First-principles data

## Cd3ZnTe2Se2 (Amm2), -3.6% uniaxial deformation along [001], cell otherwise fixed
DFT-r2SCAN results
orientationally averaged effective hole mass (harmonic average): 0.238 m₀
elastic strain energy: 8.350 meV/atom
σ_uniaxial (tensile > 0): -2.265 GPa

## WMo3O12 (Pm), -0.75% uniaxial strain along [100]
vdW-DF-cx results
orientationally averaged effective hole mass (harmonic average): 1.713 m₀

## Ag2GeO2 (C2/c)
DFT-PBEsol results
orientationally averaged effective hole mass (harmonic average): 0.806 m₀

## BaO (barium oxide) (P4/nmm)
DFT-r2SCAN results
orientationally averaged effective hole mass (harmonic average): 1.643 m₀

## B2Te5 (I4/m)
DFT-PBEsol results
orientationally averaged effective hole mass (harmonic average): 0.302 m₀
VRH shear modulus G: 25.22 GPa
modulus of elasticity (Hill average): 58.05 GPa
elastic constant C11: 60.73 GPa
elastic constant C12: -4.93 GPa

## Ga4Al3As7 (R3m)
rSCAN results
orientationally averaged effective hole mass (harmonic average): 0.172 m₀

## LiBiF6 (lithium hexafluorobismuthate) (R-3)
PBE+D3 results
remark: doubtful
orientationally averaged effective hole mass (harmonic average): 6.790 m₀

## Ge4SSeTe2 (Pm)
GLLB-SC results
orientationally averaged effective hole mass (harmonic average): 0.208 m₀

## Li4NCl (R-3m)
DFT (LDA) results
remark: doubtful
orientationally averaged effective hole mass (harmonic average): 0.972 m₀

## K2TaNbO6 (P4mm)
DFT-PBEsol results
remark: doubtful
orientationally averaged effective hole mass (harmonic average): 1.457 m₀

## InB2AlP4 (Amm2), -1% uniaxial strain along [001]
AM05 results
orientationally averaged effective hole mass (harmonic average): 0.263 m₀

## LaYNb2O8 (C2), +3% (010) biaxial strain
DFT-PBEsol results
orientationally averaged effective hole mass (harmonic average): 1.764 m₀
elastic strain energy: 19.16 meV/atom
mean in-plane stress (negative in compression): 7.778 GPa

## FeOCl-type zirconium nitride bromide, in the ZrNI lattice
PBE+D3(BJ) results
orientationally averaged effective hole mass (harmonic average): 0.852 m₀

## As2SeS2, sheet, -2% biaxial strain in its plane
DFT-PBE results
orientationally averaged effective hole mass (harmonic average): 0.725 m₀
elastic strain energy: 3.223 meV/atom
mean normal membrane stress (tension positive): -0.458 N/m

## Mg5ZnO6 (C2/m), +2% (001) biaxial strain
DFT-PBE results
remark: doubtful
orientationally averaged effective hole mass (harmonic average): 2.333 m₀

## Pb2ZrTiO6 (PZT 50/50) (Pmm2), +1% strain applied along the [001] axis
DFT-PBE results
remark: doubtful
orientationally averaged effective hole mass (harmonic average): 0.577 m₀